Simulation summary

Ca6ZnAl (space group I4/mmm), (100) surface, 7.9 Å film; HSEsol; work function φ 3.03 eV
(101) Sc2Rh4Pt2B surface (space group I4/mmm), film thickness 18.4 Å; DFT (PBEsol); work function φ 4.98 eV